Relaxed structures from a DFT study of Pt on Ga's site in GaAl7N8 (Cm)

They can include metastable forms and reference structures, such as a clean host or a free molecule. Learned potentials proposed many of the starting structures, and made any amorphous part.

A periodic cell (Al56Ga7N64Pt, charge +1, atomic moments summing to 1.6 μB), relaxed in r2SCAN:
128
Lattice="-10.0192 -6.2314 0.0014 10.0192 -6.2314 -0.0014 -0.0004 -6.2314 10.7936" pbc="T T T"
N -1.911 -9.338 0.001
N -7.001 -6.232 0.002
Al -5.028 -6.231 0.002
N 3.11 -6.232 0
Al 5.008 -6.231 0.001
N 8.103 -6.232 0
N -1.91 -3.126 0.001
Al -2.488 -10.869 0.929
Al 2.536 -10.869 0.931
Al -7.482 -7.827 0.932
N -4.422 -7.753 0.922
Al -2.52 -7.784 0.911
N 0.61 -7.805 0.924
Al 2.501 -7.777 0.908
Al 7.531 -7.826 0.928
N 5.646 -7.746 0.919
N -4.422 -4.709 0.921
Al -2.52 -4.68 0.91
N 0.61 -4.659 0.925
Al 2.501 -4.687 0.908
N 5.646 -4.716 0.918
N 0.63 -10.747 0.998
N 0.631 -1.718 0.999
Al -5.005 -10.909 2.705
N -1.9 -10.9 2.712
N 3.111 -10.909 2.712
Al 5.01 -10.907 2.71
N -6.908 -7.787 2.714
Al -5.009 -7.787 2.712
N -1.908 -7.794 2.7
Al -0.005 -7.787 2.702
N 3.114 -7.786 2.696
Al 5.013 -7.785 2.704
N 8.119 -7.795 2.711
N -1.908 -4.67 2.7
Al -0.005 -4.676 2.702
N 3.114 -4.678 2.696
Al -0.014 -14.032 2.757
Al -0.014 -10.894 2.757
Al -2.5 -12.463 3.606
N 0.59 -12.463 3.606
Al 2.496 -12.463 3.602
Al -7.497 -9.355 3.606
Al 7.497 -9.353 3.599
N -4.422 -9.347 3.598
Al -2.522 -9.342 3.601
N 0.625 -9.337 3.572
Al 2.521 -9.34 3.604
N 5.597 -9.347 3.596
N -4.388 -6.231 3.564
Al -2.492 -6.232 3.602
N 0.587 -6.232 3.595
Al 2.493 -6.232 3.591
N 5.631 -6.231 3.562
N 0.625 -3.127 3.573
N -1.907 -12.463 5.401
Al -0.002 -12.462 5.411
N 3.048 -12.463 5.397
Ga 5 -12.462 5.398
Ga -0.011 -9.352 5.398
N 3.105 -9.351 5.401
N -6.914 -9.343 5.402
Al -5.01 -9.347 5.4
N -1.963 -9.349 5.397
Al 5.009 -9.346 5.398
N 8.056 -9.346 5.395
Ga 10.008 -9.341 5.397
N -1.906 -6.231 5.403
Al 0.001 -6.231 5.393
N 3.046 -6.231 5.394
Ga 5 -6.231 5.396
Al -2.51 -14.016 6.303
N 0.61 -13.987 6.325
Al 2.505 -14.022 6.306
Al -7.514 -10.897 6.294
N -4.401 -10.873 6.321
Al -2.51 -10.909 6.303
N 0.61 -10.937 6.324
Al 2.505 -10.904 6.306
N 5.619 -10.872 6.321
Al 7.508 -10.906 6.294
N -4.401 -7.82 6.322
Al -2.512 -7.788 6.296
N 0.612 -7.764 6.304
Al 2.505 -7.797 6.293
N 5.618 -7.82 6.319
N 0.612 -4.698 6.304
Al -0.015 -17.095 8.06
N -1.909 -14.015 8.1
Al -0.008 -14.01 8.097
N 3.113 -14.02 8.1
N -6.909 -10.891 8.093
Al -5.01 -10.897 8.093
N -1.909 -10.911 8.1
Al -0.007 -10.916 8.097
N 3.113 -10.907 8.1
Al 5.011 -10.902 8.098
N 8.118 -10.903 8.093
Al -5.008 -7.791 8.099
N -1.901 -7.792 8.094
Al -0.015 -7.831 8.06
N 3.11 -7.804 8.091
Al 5.009 -7.796 8.092
N 0.644 -6.231 8.8
Al -7.467 -12.463 8.946
Al -2.5 -15.574 8.991
N 0.59 -15.573 8.994
Al 2.498 -15.57 8.988
N -4.445 -12.463 9.001
Al -2.529 -12.463 8.992
N 0.618 -12.463 8.96
Al 2.514 -12.463 8.994
N 5.62 -12.462 9.003
Al 7.515 -12.463 8.951
Al -2.499 -9.352 8.99
N 0.59 -9.352 8.994
Al 2.498 -9.356 8.988
N -4.388 -9.347 8.958
N 5.631 -9.347 8.956
N 3.058 -15.567 10.79
Ga 5.012 -15.568 10.787
Al -0.015 -15.527 10.782
Pt -9.906 -12.465 10.779
N -1.976 -12.463 10.792
Ga -0.019 -12.463 10.791
Al -0.015 -9.4 10.782
N 3.058 -9.36 10.79
Ga 5.012 -9.357 10.787

A periodic cell (Al56Ga7N64Pt, charge +3), relaxed in r2SCAN with forces of up to 0.14 eV/Å left:
128
Lattice="-10.0192 -6.2314 0.0014 10.0192 -6.2314 -0.0014 -0.0004 -6.2314 10.7936" pbc="T T T"
N -1.913 -9.339 0.004
N -6.966 -6.232 0.002
Al -4.987 -6.231 0.001
N 3.106 -6.231 0.003
Al 5.002 -6.231 0.002
N 8.165 -6.232 0.003
N -1.913 -3.125 0.004
N 0.63 -10.853 0.943
Al 2.612 -10.88 0.928
Al -2.5 -10.849 0.944
Al -7.407 -7.814 0.93
N -4.424 -7.761 0.927
Al -2.523 -7.779 0.918
N 0.611 -7.823 0.93
Al 2.506 -7.775 0.914
Al 7.519 -7.846 0.942
N 5.648 -7.742 0.919
N -4.424 -4.701 0.927
Al -2.523 -4.685 0.918
Al 2.506 -4.688 0.914
N 5.649 -4.72 0.919
N 0.61 -4.641 0.93
N 0.63 -1.612 0.946
N -1.9 -10.901 2.713
N 3.113 -10.911 2.713
Al 5.021 -10.905 2.721
N -6.906 -7.784 2.715
Al -4.997 -7.789 2.723
N -1.908 -7.794 2.701
Al -0.011 -7.782 2.707
N 3.113 -7.786 2.697
Al 5.01 -7.782 2.709
N 8.119 -7.794 2.712
N -1.908 -4.67 2.701
Al -0.012 -4.682 2.707
N 3.113 -4.677 2.697
Al 5.01 -4.68 2.709
Al -0.035 -14.022 2.802
Al -0.034 -10.905 2.8
Al -2.506 -12.463 3.616
N 0.595 -12.463 3.607
Al 2.505 -12.463 3.612
Al -7.483 -9.355 3.606
N -4.417 -9.353 3.599
Al 7.497 -9.36 3.607
Al -2.522 -9.335 3.608
N 0.633 -9.342 3.551
Al 2.536 -9.34 3.605
N 5.601 -9.341 3.598
N -4.387 -6.231 3.568
Al -2.493 -6.232 3.603
N 0.594 -6.232 3.597
Al 2.502 -6.232 3.595
N 5.634 -6.231 3.562
N 0.634 -3.122 3.552
Ga -0.007 -15.572 5.4
N -1.899 -12.463 5.403
Al 0.003 -12.463 5.422
N 3.052 -12.463 5.401
Ga 5.004 -12.462 5.403
Ga -0.006 -9.353 5.399
N -6.912 -9.346 5.402
Al -5.006 -9.346 5.402
N -1.951 -9.349 5.4
N 3.107 -9.348 5.401
Al 5.013 -9.348 5.401
N 8.068 -9.346 5.398
N -1.904 -6.231 5.401
Al -0.004 -6.232 5.388
N 3.053 -6.232 5.396
Ga 5.006 -6.231 5.397
Al -2.506 -14.016 6.305
N 0.615 -13.993 6.323
Al 2.513 -14.023 6.304
Al -7.498 -10.9 6.293
N -4.396 -10.872 6.318
Al -2.506 -10.91 6.304
N 0.615 -10.932 6.322
Al 2.512 -10.902 6.305
N 5.622 -10.873 6.325
Al 7.506 -10.908 6.287
N -4.397 -7.821 6.325
Al -2.513 -7.786 6.288
N 0.621 -7.75 6.317
Al 2.519 -7.795 6.292
N 5.623 -7.822 6.317
N 0.622 -4.713 6.317
Al -0.039 -17.054 8.045
Al -0.039 -7.871 8.044
N -1.905 -14.016 8.103
Al -0.007 -14.003 8.091
N 3.111 -14.02 8.102
Al 5.007 -14.02 8.095
N -6.908 -10.889 8.095
Al -4.998 -10.894 8.088
N -1.905 -10.911 8.103
Al -0.007 -10.923 8.091
N 3.111 -10.905 8.103
Al 5.007 -10.906 8.096
N 8.116 -10.901 8.096
N -1.904 -7.794 8.098
N 3.111 -7.805 8.094
Al 5.021 -7.8 8.086
Al 7.502 -12.463 8.926
N 0.644 -6.23 8.911
Al -2.51 -15.567 8.99
N 0.587 -15.575 8.997
Al 2.499 -15.566 8.985
Al -7.389 -12.462 8.956
N -4.446 -12.463 8.996
Al -2.528 -12.463 8.988
N 0.617 -12.463 8.966
Al 2.515 -12.462 8.995
N 5.625 -12.463 9.01
Al -2.51 -9.359 8.99
Al 2.498 -9.359 8.985
N 5.623 -9.351 8.959
N -4.395 -9.343 8.96
N 0.586 -9.35 8.997
N 3.047 -15.567 10.791
Ga 5.013 -15.563 10.787
Al -0.038 -15.498 10.757
Pt -9.863 -12.465 10.778
N -1.975 -12.463 10.792
Ga -0.022 -12.464 10.792
Al -0.038 -9.429 10.758
N 3.047 -9.359 10.791
Ga 5.013 -9.362 10.788

A periodic cell (Al56Ga7N64Pt, charge -1, atomic moments summing to 1.6 μB), relaxed in r2SCAN:
128
Lattice="-10.0192 -6.2314 0.0014 10.0192 -6.2314 -0.0014 -0.0004 -6.2314 10.7936" pbc="T T T"
Al 0.005 -9.377 0.005
Ga -5.016 -9.341 0.001
N -1.905 -9.349 0.007
Al -4.995 -6.231 0.004
Ga 0.002 -6.231 -0.001
N 3.115 -6.232 0.002
Al 5.038 -6.231 0.005
N 7.888 -6.231 0.033
Ga -5.016 -3.121 0.001
N -1.905 -3.114 0.006
Al 0.006 -3.084 0.003
Al -2.512 -10.899 0.924
Al 2.494 -10.915 0.911
Al -7.524 -7.778 0.912
N -4.385 -7.753 0.925
Al -2.493 -7.796 0.906
N 0.613 -7.818 0.912
Al 2.506 -7.792 0.901
N 5.602 -7.774 0.935
Al 7.508 -7.795 0.923
N -4.385 -4.708 0.925
Al -2.493 -4.666 0.906
Al 2.506 -4.671 0.901
N 5.602 -4.688 0.935
N 0.613 -4.643 0.911
N 0.642 -10.785 1.024
N 0.643 -1.674 1.02
Al -0.012 -14.01 2.716
N -1.913 -10.901 2.72
Al -0.013 -10.914 2.718
N 3.129 -10.915 2.706
N -6.891 -7.779 2.707
Al -5 -7.784 2.703
N -1.894 -7.796 2.701
Al 0.01 -7.8 2.694
N 3.1 -7.79 2.704
Al 4.999 -7.792 2.705
N 8.107 -7.794 2.719
Al -5 -4.678 2.703
N -1.895 -4.667 2.701
Al 0.01 -4.663 2.693
N 3.1 -4.673 2.703
Al 4.999 -4.67 2.705
Al -2.501 -12.463 3.602
N 0.592 -12.463 3.62
Al 2.495 -12.463 3.591
N 0.622 -9.35 3.568
Al 2.514 -9.358 3.595
Al -7.505 -9.336 3.595
N -4.419 -9.344 3.6
Al -2.516 -9.347 3.597
N 5.601 -9.349 3.599
Al 7.504 -9.347 3.595
N -4.369 -6.231 3.562
Al -2.473 -6.232 3.597
N 0.589 -6.231 3.587
Al 2.489 -6.231 3.592
N 5.62 -6.231 3.565
N 0.622 -3.112 3.567
N -1.904 -12.463 5.406
Al 0.004 -12.463 5.406
N 3.056 -12.463 5.394
Ga -0.008 -9.359 5.382
N 3.11 -9.353 5.397
N -6.909 -9.342 5.398
Al -5.006 -9.344 5.397
N -1.963 -9.35 5.397
Al 5.013 -9.349 5.396
N 8.057 -9.345 5.395
Ga 10.012 -9.334 5.38
Ga -5.011 -6.231 5.393
N -1.901 -6.232 5.399
Al 0.011 -6.231 5.395
N 3.046 -6.232 5.397
Ga 4.999 -6.231 5.402
Al -2.498 -14.019 6.305
N 0.614 -13.984 6.325
Al 2.508 -14.022 6.304
Al -7.519 -10.896 6.304
N -4.388 -10.87 6.317
Al -2.499 -10.907 6.305
N 0.614 -10.941 6.324
Al 2.508 -10.904 6.304
N 5.623 -10.872 6.317
Al 7.517 -10.909 6.301
N -4.397 -7.821 6.318
Al -2.503 -7.785 6.302
N 0.61 -7.788 6.274
Al 2.5 -7.799 6.303
N 5.631 -7.823 6.315
N 0.611 -4.675 6.273
Al -4.986 -14.033 8.096
N -1.893 -14.018 8.101
Al 0.01 -14.019 8.103
N 3.115 -14.027 8.096
N -6.87 -10.881 8.085
Al -4.987 -10.893 8.096
N -1.893 -10.909 8.101
Al 0.01 -10.908 8.102
N 3.115 -10.901 8.096
Al 5.016 -10.907 8.098
N 8.117 -10.906 8.086
Al -5.004 -7.787 8.099
N -1.903 -7.79 8.088
Al -0.002 -7.805 8.059
N 3.15 -7.815 8.084
Al -0.001 -4.659 8.058
N 0.762 -6.234 8.606
Al -2.479 -15.587 9
N 0.598 -15.577 8.985
Al 2.501 -15.584 8.988
Al -7.445 -12.464 8.955
N -4.409 -12.463 8.992
Al -2.506 -12.463 8.993
N 0.633 -12.463 8.957
Al 2.533 -12.463 8.993
N 5.596 -12.463 8.983
Al 7.521 -12.463 9.007
N 0.598 -9.35 8.984
N 5.646 -9.353 8.959
N -4.374 -9.341 8.961
Al -2.48 -9.339 9
Al 2.501 -9.343 8.987
Pt 0.035 -6.229 10.532
N 3.055 -15.585 10.787
N -6.896 -12.462 10.786
N -1.956 -12.463 10.793
N 3.055 -9.341 10.786

A periodic cell (Al56Ga7N64Pt, charge -3), relaxed in r2SCAN:
128
Lattice="-10.0192 -6.2314 0.0014 10.0192 -6.2314 -0.0014 -0.0004 -6.2314 10.7936" pbc="T T T"
Al 0.023 -9.417 0.002
N -1.902 -9.334 0.001
N -6.847 -6.232 0.009
Al -4.97 -6.231 0.01
N 3.165 -6.232 0.007
Al 5.165 -6.231 0.005
N -1.902 -3.13 0.001
Al 0.023 -3.047 0.002
N 7.632 -6.232 0.096
Al -2.515 -10.877 0.929
Al 2.483 -10.922 0.899
Al -7.536 -7.773 0.901
Al -2.474 -7.792 0.899
N 0.626 -7.814 0.909
Al 2.527 -7.792 0.892
Al 7.503 -7.818 0.928
N -4.363 -7.75 0.929
N -4.363 -4.713 0.928
Al -2.474 -4.671 0.899
Al 2.527 -4.671 0.892
N 0.626 -4.65 0.909
N 0.692 -10.743 1.028
N 5.584 -7.818 0.96
N 5.585 -4.644 0.96
N 0.692 -1.719 1.027
Al -5.027 -10.896 2.712
N -1.901 -10.894 2.719
Al 0.011 -10.911 2.678
N 3.143 -10.915 2.711
N -6.877 -7.78 2.712
Al -4.994 -7.785 2.698
N -1.883 -7.796 2.697
Al 0.027 -7.806 2.691
N 3.095 -7.789 2.715
Al 4.992 -7.798 2.71
N 8.119 -7.801 2.718
Al -4.994 -4.678 2.698
N -1.884 -4.668 2.697
Al 0.027 -4.657 2.692
N 3.095 -4.675 2.715
Al 0.011 -1.553 2.678
Al -2.488 -12.463 3.583
N 0.596 -12.463 3.613
Al 2.495 -12.463 3.582
Al 2.504 -9.362 3.593
N 5.605 -9.352 3.603
Al -7.516 -9.333 3.594
N -4.414 -9.343 3.605
Al -2.506 -9.35 3.591
N 0.617 -9.35 3.592
Al 7.514 -9.345 3.59
N -4.361 -6.232 3.555
Al -2.465 -6.232 3.586
N 0.584 -6.232 3.605
Al 2.481 -6.232 3.605
N 5.623 -6.232 3.562
N 0.617 -3.113 3.592
N -1.896 -12.463 5.394
Al 0.013 -12.463 5.395
N 3.05 -12.463 5.391
N -6.917 -9.355 5.401
Al -5.014 -9.352 5.395
N -1.962 -9.354 5.382
Ga -0.004 -9.338 5.41
N 3.102 -9.34 5.4
Al 5.005 -9.342 5.394
N 8.058 -9.341 5.381
Ga -5.018 -6.231 5.382
N -1.909 -6.232 5.385
Al 0.007 -6.232 5.43
N 3.045 -6.231 5.409
Ga 5 -6.231 5.401
Ga -0.004 -3.125 5.411
Al -2.481 -14.019 6.297
N 0.619 -13.982 6.322
Al 2.512 -14.026 6.306
Al -7.537 -10.905 6.336
N -4.371 -10.874 6.307
Al -2.481 -10.907 6.297
N 0.618 -10.943 6.321
Al 2.512 -10.899 6.306
N 5.61 -10.87 6.295
Al 7.507 -10.902 6.279
N -4.409 -7.825 6.296
Al -2.513 -7.793 6.28
N 0.595 -7.777 6.328
Al 2.482 -7.789 6.335
N 5.648 -7.82 6.306
N 0.595 -4.686 6.329
N 8.079 -10.872 8.03
N -1.941 -7.824 8.031
Al -4.958 -14.037 8.091
N -1.88 -14.013 8.093
Al 0.028 -14.024 8.105
N 3.129 -14.027 8.09
N -6.821 -10.87 8.085
Al -4.959 -10.889 8.092
N -1.88 -10.914 8.093
Al 0.028 -10.902 8.105
N 3.129 -10.899 8.09
Al 5.038 -10.911 8.093
Al -4.981 -7.784 8.094
N 3.199 -7.825 8.084
Al 9.996 -10.957 8.192
Al -0.023 -7.739 8.193
N 0.911 -6.232 8.637
N 0.655 -12.463 8.95
Al -2.467 -15.591 8.989
N 0.616 -15.564 8.985
Al 2.512 -15.589 8.986
Al -7.37 -12.463 8.983
N -4.384 -12.463 8.989
Al -2.483 -12.463 8.987
Al 2.566 -12.463 9.006
N 5.61 -12.463 8.95
Al 7.61 -12.463 9.017
N 0.616 -9.362 8.985
N 5.662 -9.351 8.956
N -4.357 -9.344 8.958
Al -2.467 -9.335 8.989
Al 2.512 -9.337 8.986
Pt -0.326 -6.231 10.33
Ga -5.011 -15.561 10.79
N 3.076 -15.589 10.778
N -1.939 -12.463 10.785
Ga 0.026 -12.463 10.791
Ga -5.011 -9.365 10.79
N 3.076 -9.337 10.778

A periodic cell (Al56Ga7N64Pt, charge -2, atomic moments summing to 0.8 μB), relaxed in r2SCAN:
128
Lattice="-10.0192 -6.2314 0.0014 10.0192 -6.2314 -0.0014 -0.0004 -6.2314 10.7936" pbc="T T T"
Al 0.024 -9.384 0.012
Ga -5.015 -9.343 0.004
N -1.898 -9.349 0.008
N -6.878 -6.225 0.001
Al -4.989 -6.233 0.008
N 3.129 -6.228 0.008
Al 5.064 -6.237 0.008
Ga -5.015 -3.128 0.001
N -1.92 -3.135 0.008
N 7.824 -6.254 0.079
Al -2.498 -10.901 0.929
Al 2.47 -10.908 0.903
Al -7.544 -7.767 0.901
N -4.379 -7.757 0.927
Al -2.486 -7.801 0.905
N 0.614 -7.8 0.912
Al 2.507 -7.791 0.899
Al 7.496 -7.819 0.933
N -4.383 -4.713 0.93
Al -2.494 -4.679 0.907
Al 2.5 -4.667 0.896
N 5.605 -4.685 0.942
N 0.607 -4.63 0.907
N 0.667 -10.745 1.01
N 5.59 -7.79 0.951
N 0.636 -1.695 1.038
Al -0.018 -14.011 2.716
N -1.907 -10.901 2.725
Al 0.005 -10.907 2.678
N 3.124 -10.915 2.71
N -6.899 -7.779 2.704
Al -5.008 -7.787 2.699
N -1.893 -7.797 2.703
Al 0.014 -7.802 2.693
N 3.093 -7.787 2.709
Al 4.99 -7.798 2.714
N 8.1 -7.805 2.73
Al -5.01 -4.681 2.702
N -1.897 -4.671 2.705
Al 0.009 -4.658 2.689
N 3.095 -4.675 2.704
Al 4.996 -4.672 2.705
Al -2.501 -12.464 3.598
N 0.587 -12.46 3.618
Al 2.488 -12.461 3.59
Al -2.516 -9.351 3.593
Al 2.501 -9.358 3.594
N 5.593 -9.355 3.608
Al 7.497 -9.355 3.603
Al -7.512 -9.337 3.592
N -4.424 -9.345 3.601
N 0.612 -9.349 3.583
N -4.376 -6.234 3.561
Al -2.479 -6.234 3.596
N 0.58 -6.229 3.595
Al 2.48 -6.231 3.598
N 5.616 -6.233 3.566
N 0.618 -3.111 3.574
Ga -0.011 -15.564 5.387
N -1.907 -12.468 5.402
Al 0.002 -12.459 5.402
N 3.05 -12.462 5.396
N -1.969 -9.354 5.39
N -6.916 -9.346 5.395
Al -5.013 -9.349 5.398
Ga -0.011 -9.35 5.4
N 3.1 -9.346 5.4
Al 5.003 -9.348 5.404
N 8.052 -9.35 5.4
Ga -5.017 -6.232 5.391
N -1.903 -6.233 5.396
Al 0.01 -6.235 5.413
N 3.039 -6.232 5.404
Ga 4.992 -6.235 5.404
Al -2.497 -14.021 6.307
N 0.615 -13.98 6.323
Al 2.51 -14.025 6.305
Al -7.525 -10.897 6.315
N -4.384 -10.875 6.311
Al -2.495 -10.91 6.302
N 0.615 -10.945 6.321
Al 2.508 -10.899 6.307
N 5.621 -10.874 6.316
Al 7.515 -10.915 6.306
N -4.406 -7.824 6.31
Al -2.511 -7.792 6.292
N 0.593 -7.785 6.312
Al 2.481 -7.794 6.322
N 5.633 -7.823 6.316
N 0.604 -4.668 6.28
Al 0.008 -17.111 8.083
Al -4.982 -14.036 8.1
N -1.892 -14.023 8.101
Al 0.012 -14.017 8.104
N 3.122 -14.016 8.094
N -6.846 -10.866 8.082
Al -4.976 -10.891 8.094
N -1.894 -10.916 8.097
Al 0.012 -10.913 8.097
N 3.125 -10.908 8.095
Al 5.026 -10.912 8.103
N 8.119 -10.91 8.085
Al -4.992 -7.788 8.1
N -1.93 -7.809 8.059
N 3.162 -7.815 8.09
Al -0.012 -7.773 8.157
N 0.838 -6.185 8.57
Al -2.472 -15.595 9.005
N 0.609 -15.561 8.985
Al 2.511 -15.577 8.987
N -4.402 -12.464 8.992
Al -2.501 -12.467 8.993
N 0.637 -12.465 8.951
Al 2.537 -12.462 9.004
N 5.609 -12.467 8.981
Al 7.565 -12.486 9.033
Al -7.414 -12.449 8.97
N 0.618 -9.382 8.973
N 5.654 -9.355 8.961
N -4.367 -9.345 8.96
Al -2.478 -9.343 8.996
Al 2.508 -9.347 8.988
Pt -0.099 -6.441 10.375
N 3.066 -15.578 10.781
N -1.952 -12.469 10.791
Ga 0.009 -12.451 10.792
Al -0.006 -9.282 10.774
N 3.059 -9.336 10.788

A periodic cell (Al56Ga7N64Pt, atomic moments summing to 2.4 μB), relaxed in r2SCAN:
128
Lattice="-10.0192 -6.2314 0.0014 10.0192 -6.2314 -0.0014 -0.0004 -6.2314 10.7936" pbc="T T T"
N -1.906 -9.347 0.005
N -6.907 -6.232 0.001
Al -4.996 -6.231 0.002
N 3.109 -6.232 0.002
Al 5.02 -6.231 0.003
N 7.878 -6.232 -0.002
N -1.906 -3.116 0.005
Al -2.532 -10.883 0.92
Al 2.537 -10.901 0.913
Al -7.482 -7.794 0.915
N -4.395 -7.756 0.925
Al -2.502 -7.792 0.909
N 0.613 -7.809 0.923
Al 2.508 -7.786 0.906
N 5.599 -7.769 0.932
Al 7.487 -7.812 0.919
N -4.395 -4.706 0.924
Al -2.502 -4.672 0.909
N 0.613 -4.654 0.923
Al 2.508 -4.678 0.906
N 5.599 -4.693 0.932
N 0.667 -10.76 0.993
N 0.667 -1.702 0.993
Al -0.007 -14.026 2.725
N -1.905 -10.902 2.704
Al -0.007 -10.9 2.725
N 3.126 -10.911 2.709
N -6.894 -7.784 2.711
Al -4.999 -7.786 2.707
N -1.898 -7.795 2.702
Al 0.004 -7.791 2.702
N 3.102 -7.787 2.706
Al 4.998 -7.79 2.707
N 8.114 -7.794 2.702
Al -4.999 -4.676 2.707
N -1.898 -4.669 2.702
Al 0.004 -4.671 2.702
N 3.102 -4.676 2.705
Al 4.999 -4.672 2.707
Al -2.499 -12.463 3.597
N 0.593 -12.463 3.602
Al 2.5 -12.463 3.594
Al 2.518 -9.35 3.6
Al -7.501 -9.344 3.601
N -4.418 -9.347 3.601
Al -2.516 -9.346 3.596
N 0.623 -9.344 3.572
N 5.602 -9.347 3.6
Al 7.503 -9.349 3.595
N -4.376 -6.231 3.564
Al -2.481 -6.232 3.6
N 0.587 -6.231 3.599
Al 2.489 -6.231 3.596
N 5.625 -6.231 3.561
N 0.623 -3.119 3.573
N -1.905 -12.463 5.398
Al 0.002 -12.462 5.401
N 3.051 -12.463 5.395
Ga 5.005 -12.462 5.395
N -6.913 -9.345 5.402
Al -5.008 -9.347 5.399
N -1.961 -9.347 5.396
Ga -0.007 -9.349 5.398
N 3.106 -9.349 5.4
Al 5.011 -9.346 5.398
N 8.059 -9.348 5.395
Ga 10.012 -9.344 5.397
N -1.903 -6.232 5.402
Al 0.005 -6.231 5.4
N 3.05 -6.231 5.398
Ga 5.003 -6.231 5.398
Al -2.502 -14.017 6.303
N 0.61 -13.986 6.321
Al 2.504 -14.023 6.303
Al -7.512 -10.9 6.305
N -4.393 -10.872 6.319
Al -2.502 -10.908 6.302
N 0.61 -10.939 6.321
Al 2.504 -10.903 6.302
N 5.62 -10.871 6.318
Al 7.513 -10.909 6.3
N -4.399 -7.822 6.319
Al -2.506 -7.786 6.301
N 0.614 -7.765 6.31
Al 2.507 -7.795 6.304
N 5.626 -7.821 6.317
N 0.614 -4.697 6.309
Al -0.006 -17.123 8.082
Al -4.998 -14.027 8.096
N -1.899 -14.018 8.098
Al 0.003 -14.017 8.099
N 3.104 -14.026 8.095
N -6.892 -10.893 8.095
Al -4.998 -10.899 8.097
N -1.898 -10.908 8.098
Al 0.003 -10.909 8.098
N 3.104 -10.9 8.095
Al 5.001 -10.901 8.093
N 8.117 -10.911 8.095
Al -5.018 -7.794 8.094
N -1.903 -7.784 8.096
Al -0.006 -7.803 8.082
N 3.127 -7.802 8.093
N 0.687 -6.232 8.816
Al -2.488 -15.582 8.995
N 0.591 -15.578 8.993
Al 2.497 -15.58 8.989
Al -7.461 -12.463 8.979
N -4.416 -12.463 8.994
Al -2.512 -12.463 8.99
N 0.624 -12.463 8.957
Al 2.523 -12.463 8.994
N 5.575 -12.463 8.98
Al 7.473 -12.463 8.966
N 5.639 -9.351 8.955
N -4.38 -9.344 8.956
Al -2.488 -9.345 8.995
N 0.591 -9.348 8.993
Al 2.497 -9.347 8.988
Al -0.001 -15.559 10.792
N 3.059 -15.576 10.786
N -1.962 -12.463 10.792
Ga -0.006 -12.463 10.792
Pt 9.973 -12.463 10.778
Al -0.001 -9.366 10.792
N 3.059 -9.35 10.786
Ga -5.015 -9.349 10.789
Ga 5.005 -9.345 10.787

A periodic cell (Al56Ga7N64Pt, charge +2, atomic moments summing to 0.8 μB), relaxed in r2SCAN with forces of up to 0.13 eV/Å left:
128
Lattice="-10.0192 -6.2314 0.0014 10.0192 -6.2314 -0.0014 -0.0004 -6.2314 10.7936" pbc="T T T"
N -1.911 -9.341 0.004
N 3.044 -9.342 0.002
Ga -0.02 -6.23 0.001
N 3.106 -6.231 0.004
Al 5.006 -6.231 -0.002
N -1.912 -3.12 0.002
N 3.045 -3.12 0
Al -2.487 -10.869 0.933
Al 2.568 -10.882 0.94
Al -7.448 -7.81 0.937
N -4.426 -7.755 0.922
Al -2.522 -7.782 0.913
N 0.609 -7.823 0.927
Al 2.503 -7.778 0.912
Al 7.532 -7.824 0.929
N 5.65 -7.742 0.917
N -4.425 -4.706 0.922
Al -2.522 -4.679 0.912
Al 2.503 -4.683 0.911
N 5.65 -4.719 0.917
N 0.609 -4.635 0.924
N 0.625 -10.841 1.011
N 0.625 -1.611 0.993
N -1.904 -10.904 2.715
N 3.118 -10.913 2.718
Al 5.019 -10.905 2.717
N -6.903 -7.78 2.716
Al -5.001 -7.787 2.718
N -1.908 -7.795 2.698
Al -0.009 -7.788 2.705
N 3.113 -7.787 2.697
Al 5.012 -7.783 2.703
N 8.116 -7.789 2.711
N -1.907 -4.667 2.697
Al -0.009 -4.673 2.702
N 3.113 -4.676 2.696
Al 5.012 -4.679 2.703
Al -0.028 -14.01 2.787
Al -0.028 -10.907 2.794
Al -2.505 -12.462 3.617
N 0.594 -12.462 3.627
Al 2.501 -12.462 3.615
Al -7.489 -9.35 3.603
N -4.42 -9.351 3.597
Al 7.498 -9.353 3.6
Al -2.523 -9.339 3.602
N 0.63 -9.341 3.56
Al 2.53 -9.343 3.604
N 5.601 -9.341 3.596
N -4.385 -6.231 3.566
Al -2.492 -6.231 3.596
N 0.591 -6.229 3.587
Al 2.498 -6.231 3.59
N 5.631 -6.231 3.562
N 0.63 -3.116 3.554
Ga -0.009 -15.569 5.392
N -1.903 -12.464 5.408
Al 0.001 -12.464 5.429
N 3.051 -12.464 5.406
Ga 5.001 -12.462 5.4
N -1.959 -9.351 5.395
Ga -0.01 -9.357 5.394
N 3.108 -9.351 5.399
N -6.913 -9.345 5.4
Al -5.009 -9.346 5.399
Al 5.012 -9.348 5.398
N 8.062 -9.345 5.393
N -1.906 -6.232 5.395
Al -0.002 -6.233 5.381
N 3.048 -6.232 5.392
Ga 5.001 -6.232 5.397
Al -2.507 -14.017 6.306
N 0.613 -13.995 6.331
Al 2.509 -14.025 6.308
Al -7.508 -10.898 6.288
N -4.399 -10.872 6.318
Al -2.508 -10.909 6.305
N 0.613 -10.933 6.33
Al 2.509 -10.902 6.307
N 5.62 -10.873 6.321
Al 7.505 -10.907 6.284
N -4.401 -7.821 6.322
Al -2.515 -7.788 6.285
N 0.617 -7.763 6.294
Al 2.511 -7.798 6.287
N 5.622 -7.822 6.317
N 0.617 -4.703 6.296
Al -0.034 -17.078 8.033
Al -0.036 -7.857 8.029
N -1.906 -14.017 8.104
Al -0.007 -14.013 8.102
N 3.109 -14.024 8.105
Al 5.007 -14.021 8.095
N -6.909 -10.89 8.088
Al -5.005 -10.896 8.089
N -1.907 -10.912 8.103
Al -0.007 -10.918 8.1
N 3.11 -10.905 8.105
Al 5.008 -10.906 8.096
N 8.112 -10.9 8.086
N -1.909 -7.798 8.085
N 3.113 -7.808 8.086
Al 5.016 -7.8 8.088
N 0.636 -6.245 8.798
Al -7.435 -12.466 8.933
Al 7.511 -12.465 8.932
Al -2.505 -15.573 8.991
N 0.584 -15.59 9.001
Al 2.495 -15.574 8.989
N -4.445 -12.463 8.995
Al -2.528 -12.464 8.99
N 0.617 -12.465 8.967
Al 2.515 -12.464 8.996
N 5.622 -12.464 9.004
Al -2.506 -9.355 8.989
Al 2.495 -9.354 8.986
N 5.625 -9.351 8.959
N -4.396 -9.345 8.96
N 0.585 -9.343 8.996
Pt -9.848 -12.454 10.72
Ga 5.008 -15.565 10.79
Al -0.026 -15.533 10.78
N -6.997 -12.461 10.784
Al -5.009 -12.462 10.789
N -1.974 -12.462 10.792
N 8.15 -12.461 10.773
Al -0.027 -9.39 10.773
Ga 5.009 -9.36 10.789
